Computed values

compound; space group; system; method; remark; result
ZrNb2Mo2(001); Cmcm, No. 63; 7.0 Å thick; HSE06 hybrid DFT; doubtful: it includes the strain energy of another functional's geometry; specific surface energy 2.40 J/m^2
Pd12Au3Bi; P4/mmm, No. 123; Ag replacing Pd (AgPd) (site 3 of 5), 1 of 24 replaced; r2SCAN+SOC; -; mean density of states in a window of roughly ±0.4 eV centred on E_F 0.968 states/eV per atom